First-principles data

DD-RSH-CAM gives Ga on Sn's site in rutile SnO2 [P42/mnm] a Δr(Ga) from the lattice site, q = +1 of 0.28 Å.